SG4 run on orthorhombic B5N3PAs (Imm2), +2.25% shear strain between [001] and [100] finished: strain energy per atom = 3.186 meV per atom, tangential stress = 5.536 GPa
r2SCAN+D3(BJ)-ATM run on RbHS (P21/m), +1.5% biaxial strain in the (010) plane, other dimensions held finished: strain energy per atom = 1.140 meV per atom, mean biaxial stress (tension positive) = 0.448 GPa
r²SCAN run on monoclinic ordered Sr0.5Ca0.5YAu2Zn2 (C2/m), +2.4% biaxial strain in the (001) plane, other dimensions held finished: strain energy per atom = 11.42 meV per atom, mean biaxial stress (tension positive) = 3.262 GPa
GGA-PBEsol run on cubic ZnO (zinc oxide) (F-43m), +2.4% uniaxial strain along [001] finished: strain energy per atom = 1.173 meV per atom, tension-positive uniaxial stress = 1.436 GPa
EAM (force field) run on L12 TiPt3 (Pm-3m), -2% uniaxial strain along [111] finished: strain energy per atom = 3.707 meV per atom, tension-positive uniaxial stress = -3.934 GPa
r²SCAN run on tetragonal IrPtSn4 intermetallic (P4/mmm), +1.6% biaxial strain in the (001) plane (remark: doubtful) finished: strain energy per atom = 6.350 meV per atom
GGA-PBEsol run on orthorhombic ordered Sn0.5Ge0.5O2 (Cmmm), +3% biaxial strain in the (001) plane, other dimensions held finished: strain energy per atom = 22.81 meV per atom, mean biaxial stress (tension positive) = 10.58 GPa
LDA run on monoclinic H4SnP2F2 (C2/m), -2% biaxial strain in the (001) plane finished: strain energy per atom = 2.940 meV per atom, mean biaxial stress (tension positive) = -1.711 GPa
r²SCAN run on InGaAl2P4 (Cm), -1.5% biaxial strain in the (001) plane finished: strain energy per atom = 4.712 meV per atom, mean biaxial stress (tension positive) = -2.353 GPa
r²SCAN run on rhombohedral ordered SnSe0.75Te0.25 (R-3m), +1.5% biaxial strain in the (0001) plane, other dimensions held finished: strain energy per atom = 4.458 meV per atom, mean biaxial stress (tension positive) = 1.623 GPa
SevenNet-l3i5 (machine-learned potential) run on Ba2SrPbPt2O6 (Cm), +1.6% biaxial strain in the (010) plane finished: strain energy per atom = 10.10 meV per atom, mean biaxial stress (tension positive) = 1.927 GPa
MS1 run on MgIn2GeN4 (I-42m), -1.5% biaxial strain in the (100) plane, other dimensions held finished: strain energy per atom = 7.414 meV per atom, mean biaxial stress (tension positive) = -5.130 GPa
PET-OMat-S (machine-learned potential) run on hexagonal LaCuSi (lanthanum copper silicide) (P63/mmc), -4.5% uniaxial strain along [11-20], other dimensions held finished: strain energy per atom = 20.20 meV per atom, tension-positive uniaxial stress = -6.894 GPa
r2SCAN+D3(BJ) run on rhombohedral KNbO3, -2% biaxial strain in the (11-20) plane finished: strain energy per atom = 9.033 meV per atom, mean biaxial stress (tension positive) = -6.044 GPa
MS1 run on orthorhombic Ca2PF (Pmmn), +3% biaxial strain in the (001) plane, other dimensions held finished: strain energy per atom = 15.78 meV per atom, mean biaxial stress (tension positive) = 3.769 GPa
GGA-PBEsol run on NaRa2O6Br (Fm-3m), -0.5% biaxial strain in the (001) plane finished: strain energy per atom = 0.343 meV per atom, mean biaxial stress (tension positive) = -0.772 GPa
PET-OMAD-S (machine-learned potential) run on orthorhombic ScGe2 (scandium germanide) (Cmcm), +3.6% uniaxial strain along [001] finished: strain energy per atom = 8.534 meV per atom, tension-positive uniaxial stress = 4.349 GPa
GGA-PBEsol run on wurtzite CdSe (P63mc), -1.5% uniaxial strain along [11-20] finished: strain energy per atom = 0.906 meV per atom, tension-positive uniaxial stress = -0.642 GPa
GGA-PBEsol run on orthorhombic LiSb3O4Cl2 (Amm2), +2% biaxial strain in the (100) plane finished: strain energy per atom = 5.219 meV per atom, mean biaxial stress (tension positive) = 2.439 GPa
AM05 run on hexagonal KSrCO3F (P-6m2), -3% biaxial strain in the (0001) plane, other dimensions held finished: strain energy per atom = 13.03 meV per atom, mean biaxial stress (tension positive) = -4.280 GPa
GGA-PBEsol run on orthorhombic Ge2N2O (Cmc21), +3% uniaxial strain along [010] finished: strain energy per atom = 5.428 meV per atom, tension-positive uniaxial stress = 4.257 GPa
r2SCAN+SOC run on tetragonal SrCuTeF (P4/nmm), +2.4% uniaxial strain along [100] finished: strain energy per atom = 3.118 meV per atom, tension-positive uniaxial stress = 1.997 GPa
rSCAN run on wurtzite Si0.5Ge0.5, +2.4% shear strain between [11-20] and [0001] finished: strain energy per atom = 1.936 meV per atom, tangential stress = 1.213 GPa
PET-OMat-S (machine-learned potential) run on Mg4RhCu (I422), +2.25% shear strain between [110] and [001] finished: strain energy per atom = 0.855 meV per atom, tangential stress = 0.663 GPa
LDA run on trigonal NaCaLaF6 (sodium calcium lanthanum fluoride) (P3), -1% biaxial strain in the (0001) plane finished: strain energy per atom = 1.422 meV per atom, mean biaxial stress (tension positive) = -1.401 GPa
PET-OMat-S (machine-learned potential) run on monoclinic ordered Cd0.5Hg0.25Zn0.25Se (Cm), +1.6% biaxial strain in the (001) plane finished: strain energy per atom = 2.679 meV per atom, mean biaxial stress (tension positive) = 0.933 GPa
PET-OMAD-S (machine-learned potential) run on tetragonal Lu10CuAu intermetallic (I4/mmm), +2.4% uniaxial strain along [001] finished: strain energy per atom = 1.805 meV per atom, tension-positive uniaxial stress = 1.014 GPa
GAM run on chalcopyrite AgInS2 (I-42d), -4.5% biaxial strain in the (001) plane, other dimensions held finished: strain energy per atom = 36.08 meV per atom, mean biaxial stress (tension positive) = -5.213 GPa
GAM run on zinc blende ZnSe (F-43m), +1.5% uniaxial strain along [111] finished: strain energy per atom = 1.272 meV per atom, tension-positive uniaxial stress = 1.215 GPa
PET-OMat-S (machine-learned potential) run on n = 2 Ruddlesden–Popper Sr3Ti2O7, +0.75% shear strain between [100] and [001] finished: strain energy per atom = 0.181 meV per atom, tangential stress = 0.584 GPa
HSE run on orthorhombic NiGe (Pnma), +1.6% biaxial strain in the (010) plane finished: strain energy per atom = 3.369 meV per atom
PBEsol+D3(BJ) run on cubic ordered RbCl0.25Br0.75 (Pm-3m), +2.4% uniaxial strain along [110] finished: strain energy per atom = 0.836 meV per atom, tension-positive uniaxial stress = 0.305 GPa